chalcopyrite AgInS$_2$ in I-42d, no. 122
functional: G0W0 from r²SCAN
E$_g$,dir − E$_g$ (G0W0 on r2SCAN): 0.00 eV

Mg$_2$SbSe$_3$F in P-3m1, no. 164
functional: r²SCAN+rVV10
atomic volume: 22.6 Å^3/atom

NiFeHTeO$_6$ in P2$_1$, no. 4, transition: Néel
functional: HSE06 fit to orders, Monte Carlo
Néel temperature T$_N$ from a fit to HSE06 energies of magnetic orderings: 131 K

WO$_3$ in P31c, no. 159
functional: HSE06 hybrid DFT
theoretical band gap: 3.71 eV
measured: WO3 (P21/c): band gap 2.75 eV